In-site-doped InAs (F-43m) with 5.6×10²⁰ Ca atoms per cm³ (3.12% of that sublattice), non-SOC calculation, ordered array of charge-neutral dopants, undoped r2SCAN+rVV10 cell parameters
functional: TASK on r²SCAN geometries
remark: not checked against measurements
number of free holes per dopant: 1

Ru(0001) with no preadsorbed species, band of the antisymmetric deformation of CH3 bonded to C (4 modes per cell) at the reacting site after the step ZnEt* → Zn* + Et* (earlier: ZnEt2 dissociates at its bond to Et), simulation cell of 1.0 nm²
functional: r²SCAN+rVV10
remark: not checked against measurements; the product may have lower forms
infrared intensity (per cell, field normal to the surface): 3.8 km/mol

a-InZnO (In:Zn = 1:2), O atom (bonded to 2 In and 2 Zn; 3.99 Å from the defect) at interstitial H (charge +1; as a hydroxyl; nearest metals Zn at 2.5 Å, Zn at 2.6 Å, Zn at 2.6 Å, Zn at 2.7 Å and Zn at 2.9 Å)
functional: r2SCAN
remark: such values missed their lab check; a learned potential made the glass
quadrupole coupling C_Q of ¹⁷O: -1.89 MHz
field-gradient asymmetry η: 0.38

a-InGaO (In:Ga = 2:1), In atom (bonded to 6 O; to 5 O without the defect; 2.76 Å from the defect) at interstitial H (charge +1; as a hydroxyl; nearest metals In at 2.3 Å, In at 2.5 Å, In at 2.8 Å, In at 2.8 Å and In at 2.8 Å)
functional: LAK on r²SCAN geometries
remark: such values missed their lab check, which had only other elements; a learned potential made the glass
quadrupole coupling C_Q of ¹¹⁵In: 267 MHz

reaction Rh(Me-amd)(CO)2* → Rh(Me-amd)(CO)* + CO* on Rh(111) precovered with 23.5 B per nm², 1.57 nm² cell, Me-amd: N,N'-dimethylacetamidinate
functional: optB88-vdW//rev-vdW-DF2
remark: the same calculation in rev-vdW-DF2 missed its lab check on clean surfaces' barriers; the layer has a lower arrangement that the search missed; the surface itself rearranges; the search may have missed a lower arrangement of the layer
energy of the transition state relative to the gas-phase reactant: -1.30 eV
energy of the transition state less that on the clean surface, both relative to the gas: 1.99 eV

Ge on Ga's site with added H near the interface of Al2O3 on GaN(0001), interface 1 (Al₂O₃ on Ga-polar GaN(0001)), 3.5 Å into the GaN
functional: HSE06
remark: one site in one model; the passivant doesn't stay bonded at the defect; its depth differs with its charge
net spin moment (charge state +2): 0.00 μB

monoclinic HfO2 (P21/c), Mg on Hf's site next to Si on Hf's site, charge -1, spin 1/2, about C1 symmetry, nucleus: Hf with 7 O at 2.03 to 2.33 Å, 3.51 Å from the atom with the most spin
functional: PBEsol on HSE06 geometries
remark: this charge is never the stable one; the isotropic part lacks core polarization
isotropic ¹⁷⁷Hf hyperfine coupling a: -9.50 MHz
axial ¹⁷⁷Hf hyperfine coupling b (A∥ = a + 2b): 0.69 MHz

Au_2/CoSi₂(111) (bare, Si-Co-Si-terminated), unreacted adsorbed state
functional: RPBE
remark: the same calculation in r2SCAN+rVV10 missed its lab check; the heaped form may be barely stable, or a saddle
energy of the heaped or upright form less the flat-lying form: 1.10 eV

bilayer of GaSe-type GaInSe2 (Se-In-Ga-Se from the bottom) on SnSe2 in AbC AccA stacking, stacking order: bottom → top, anions: uppercase, in-plane lattices: strained to match
functional: optB86b-vdW
remark: not checked against measurements
valence band maximum relative to the vacuum above: -5.771 eV
conduction band minimum relative to the vacuum above: -5.117 eV

clean (100) facet of TiN, ordered monolayer of the alcohol C12H26O (R-OH → RO* + ½ H2, R = dodecyl), 4.48 molecules/nm², 2 per cell
functional: BEEF-vdW on rev-vdW-DF2 geometries
remark: not checked against measurements
reaction energy per molecule (from the uncoated surface and the gas, negative if favourable): -1.95 eV
work function of the uncoated surface: 3.14 eV

zircon-type HfSiO₄, titanium–aluminum defect pair (TiHf–AlSi), charge +1, spin 1, about C1 symmetry, nucleus: Ti with 8 O at 1.94 to 2.35 Å, part of the defect, 4.49 Å from the atom with the most spin
functional: r²SCAN on HSE06 geometries
net spin on the atom (in its Voronoi cell): -0.034 electrons

rhombohedral LaAlO₃ (R3̄c, #167), strontium–strontium defect pair (SrLa–SrLa), ground-state structure at each charge state q
functional: HSE06
remark: rough, as the host's stress is far from linear; the pair may not be bound; it may have changed its form; not checked against measurements
change in formation energy at -2% biaxial strain in the (001) plane (charge -2, Fermi level at the valence band top): -16 meV

4H-SiC, substitutional cadmium on the silicon site (CdSi), 4H polytype, charge -1, spin 1/2, on the hexagonal site of Si, about C1 symmetry, nucleus: Cd with 4 C at 2.13 to 2.22 Å, part of the defect, 2.22 Å from the atom with the most spin
functional: DD-PBE0 on HSE06 geometries
remark: the isotropic part lacks core polarization
isotropic ¹¹¹Cd hyperfine coupling a: 236 MHz
axial ¹¹¹Cd hyperfine coupling b (A∥ = a + 2b): -75.3 MHz

insertion channel of the gas-phase SiF₂ + Nb(CH₃)₃Cl₂ reaction leading to Nb(SiF₂CH₃)(CH₃)₂Cl₂
functional: transition-state theory with Eckart tunneling on r²SCAN-D4//ωB97X-D3(BJ)
remark: the same calculation in ωB97M-V missed its lab check on rates; overstated, as the saddle lies below the reactants; may be far slower at low pressure
log10 of the rate constant in cm³ molecule⁻¹ s⁻¹ (100 °C, high-pressure limit): -12.9
log10 of the rate constant in cm³ molecule⁻¹ s⁻¹ (200 °C, high-pressure limit): -13.0
log10 of the rate constant in cm³ molecule⁻¹ s⁻¹ (300 °C, high-pressure limit): -13.1
log10 of the rate constant in cm³ molecule⁻¹ s⁻¹ (400 °C, high-pressure limit): -13.1

cubic In₂O₃, substitutional carbon on the oxygen site (CO), total magnetic moment 1 μB for q = +3 and 0 μB for q = +2
functional: DD-r²SCAN
remark: it has rearranged away from the named sites; a lower state was found; one charge is never the lowest (negative U); such values missed their lab check
relaxation energy (charge +3, from the geometry of charge +2): 1.02 eV
Huang Rhys factor (charge +3, from the geometry of charge +2): 55
effective phonon energy (charge +3, along the +3/+2 configuration coordinate): 15 meV
effective phonon energy (charge +2, along the +3/+2 configuration coordinate): 18 meV

reaction Cu(hfac)(cod)* → Cu(cyclo[CCH2CH2CHCHCH2CH2CH])(hfac)* + H* on Al-terminated θ-CuAl2(001) precovered with 13.7 H per nm², 1.83 nm² cell, cod: 1,5-cyclooctadiene, hfac: hexafluoroacetylacetonate
functional: rev-vdW-DF2
remark: this method missed its lab check on clean surfaces' barriers; the surface itself rearranges; the layer rearranges into a higher form than its reference, and a lower one may exist; an adsorbed state may be short-lived; it may split as it lands; the barrier may be too high, as the path starts above the reactants' lowest state; may include a further rebuilding of the surface; a lower path, on which other bonds change too, may exist
activation barrier from the adsorbed reactant: 2.70 eV

rutile SnO₂, clean (110) surface, ordered monolayer of the phosphonic acid C11H25O3P (R-PO(OH)2 → RPO3H* + H*, R = undecyl, H* on a surface anion), 4.66 molecules/nm², 2 per cell
functional: rev-vdW-DF2
remark: this kind of calculation missed its lab check; sensitive to the slab's thickness; such tilts were far too large; not every molecule is bonded to the surface; a proton has passed between the heads, so the equation gives their average form
mean tilt of the tails from the surface normal: 36 degrees

a-In–Ga–Zn–O with cation ratio In:Ga:Zn = 5:1:3, Zn atom (neighbours O at 1.99, 2.03, 2.04 and 2.21 Å; H at 1.66 Å; nearest metal In at 2.99 Å; 1.66 Å from the defect) at an O vacancy holding one H (charge -1; as H on metal; the missing O was bonded to 3 In and 1 Zn; nearest metals In at 1.6 Å, In at 2.0 Å, Zn at 2.1 Å, In at 2.7 Å and In at 3.4 Å)
functional: HSE06 on r²SCAN geometries
remark: such values missed their lab check; a learned potential made the glass; it may ionize in a larger cell; metals trap two of the electrons, and in HSE06 such forms are almost never as stable as charge +1
quadrupole coupling C_Q of ⁶⁷Zn: 13.1 MHz
field-gradient asymmetry η: 0.43

amorphous InGaZn₄O₇ with an amorphous Al₂O₃ overlayer, Ga atom (bonded to 4 O at 1.82 to 1.90 Å; 3.2 Å from the defect's centre; 3.5 Å into the amorphous InGaZn4O7 from the interface) at an O vacancy with added N (charge +2; spin moment 1 μB; 0.6 Å into the amorphous InGaZn4O7 from the interface) in a stack
functional: r²SCAN ΔSCF on HSE06 geometries
remark: atoms' shifts narrowly missed their lab check; one small model of the interface; the mean of any spin-split line; includes a wider rearrangement of the stack
core-level Ga 2p binding-energy shift (relative to the mean line inside the amorphous InGaZn4O7 without the defect): 0.45 eV

interstitial O near the interface of HfO2/SiO2 on Si(001), 1.6 Å into the amorphous HfO2 from interface 2, the first interface of SiO2 with HfO2, bonded to 4 Hf at charge -2
functional: HSE06
remark: one site in one model
net spin moment (charge state -2): 0.00 μB
length of the O atom's shortest bond, to Hf (charge state -2): 2.028 Å
intrinsic atomic orbital (IAO) charge of the O atom (charge state -2): -0.81 e

monoclinic ZrO₂, substitutional lead on the zirconium site (PbZr), total magnetic moment 0 μB for q = 0 and 1 μB for q = -1
functional: DD-r²SCAN
remark: one charge is never the lowest (negative U); the host also self-traps holes; such barriers missed their lab check, and real ones can be far lower
classical capture barrier from the configuration-coordinate curves (hole capture at charge -1): 1.63 eV
Marcus capture barrier (hole capture at charge -1): 1.26 eV

wet chemical oxidation of the Ge-Si bond in SiGe (cluster model Ge(SiH₃)(OH)₂-SiH₃) by HO₂⁻ in water, non-concerted oxidation, 1 mol dm⁻³ etchant, no further explicit water molecules
functional: DLPNO-CCSD(T)/CBS//B3LYP-D4 plus ωB97M-V/SMD solvation
remark: this method missed its lab check; with so few waters the separated reactants lie too high, so the etchant seems too reactive
Gibbs energy of the first transition state relative to the separated reactants (Si-O forms, 25 °C): 3.8 kJ/mol

single adatom of Fe at a step of type A (square microfacet) on Hf(0001)
functional: RPBE
remark: the same calculation in r2SCAN+rVV10 missed its lab check on metal adatoms; functionals disagree on its spin; the slab's magnetism may be an artefact
adsorption energy at the step's foot, from the free atom (negative if bound): -4.372 eV

amorphous In-Ga-Zn oxide (In:Ga:Zn = 1:4:1), O atom (of a hydroxyl; neighbours Ga at 1.92 Å (which has 5 O), Zn at 2.17 Å (5 O), Zn at 2.31 Å (5 O); H at 0.984 Å; 0.98 Å from the defect) at interstitial H (charge -1; as a hydroxyl; nearest metals Ga at 2.5 Å, Zn at 2.5 Å, Ga at 2.5 Å, Ga at 2.5 Å and Ga at 2.7 Å)
functional: r2SCAN
remark: not checked against measurements; a learned potential made the glass; metals trap two of the electrons, and in HSE06 such forms are almost never as stable as charge +1; includes a lasting rearrangement of the glass; without the cell's charged background, about 0.2 eV higher per unit of positive charge; with the core hole its sign may differ
initial-state O 1s binding-energy shift (relative to its element's mean in the defect-free film): -0.09 eV
initial-state O 1s binding-energy shift (relative to the same atom without the defect): 0.56 eV